compound; method; remark; result
a single Cr adatom at an A step (with a square microfacet) of Pt(111); transition-state theory on PBEsol; the same calculation in r2SCAN+rVV10 missed its lab check on barriers; "single-path rate of terrace migration by hopping at 25 °C 5.9e+09 s⁻¹; single-path rate of terrace migration by hopping at 100 °C 2e+10 s⁻¹; single-path rate of terrace migration by hopping at 250 °C 8.1e+10 s⁻¹"
single Bi adatom at a type-A step edge (square microfacet) of Au(111); transition-state theory on RPBE with r2SCAN+rVV10's prefactor; "the same calculation in r2SCAN+rVV10 missed its lab check on barriers; only a scale, as the barrier is under 3 kT"; "single-path rate of terrace migration by hopping at 250 °C 1.2e+11 s⁻¹; single-path rate of terrace migration by hopping at 400 °C 2.2e+11 s⁻¹"
lone Sb adatom at a step of V(110) whose edge runs along a close-packed row; transition-state theory on PBEsol; the same calculation in r2SCAN+rVV10 missed its lab check on barriers; "single-path rate of terrace migration by hopping at 25 °C 1.5e+10 s⁻¹; single-path rate of terrace migration by hopping at 100 °C 3.8e+10 s⁻¹"
isolated Ag atom adsorbed at the B-type ledge of Ir(111) (triangular microfacet geometry); transition-state theory on RPBE with r2SCAN+rVV10's prefactor; the same calculation in r2SCAN+rVV10 missed its lab check on barriers; single-path rate of terrace migration by hopping at 25 °C 4.5e+10 s⁻¹
single Pt adatom at a type-A step edge (square microfacet) of Ni(111); transition-state theory on r2SCAN+rVV10 with RPBE's prefactor; "this method missed its lab check on barriers; only a scale, as the barrier is under 3 kT"; "single-path rate of terrace migration by hopping at 250 °C 8.3e+10 s⁻¹; single-path rate of terrace migration by hopping at 400 °C 1.6e+11 s⁻¹"
single Ag adatom at a type-A step edge (square microfacet) of Cu(111); transition-state theory on r2SCAN+rVV10; "this method missed its lab check on barriers; only a scale, as the barrier is under 3 kT"; "single-path rate of terrace migration by hopping at 25 °C 1.7e+11 s⁻¹; single-path rate of terrace migration by hopping at 100 °C 2.5e+11 s⁻¹; single-path rate of terrace migration by hopping at 250 °C 4e+11 s⁻¹; single-path rate of terrace migration by hopping at 400 °C 5.1e+11 s⁻¹"
isolated Ir atom adsorbed at the B-type ledge of Ag(111) (triangular microfacet geometry); transition-state theory on r2SCAN+rVV10; "this method missed its lab check on barriers; the adatom is metastable, as it's lower once it enters or rearranges the surface; functionals disagree on its spin; only a scale, as the barrier is under 3 kT"; "single-path rate of terrace migration by hopping at 25 °C 5.1e+11 s⁻¹; single-path rate of terrace migration by hopping at 100 °C 6.1e+11 s⁻¹; single-path rate of terrace migration by hopping at 250 °C 7.4e+11 s⁻¹; single-path rate of terrace migration by hopping at 400 °C 8.2e+11 s⁻¹"
single Pd adatom at a type-A step edge (square microfacet) of Rh(111); transition-state theory on RPBE with PBEsol's prefactor; the same calculation in r2SCAN+rVV10 missed its lab check on barriers; "single-path rate of terrace migration by hopping at 25 °C 2e+10 s⁻¹; single-path rate of terrace migration by hopping at 100 °C 4.9e+10 s⁻¹"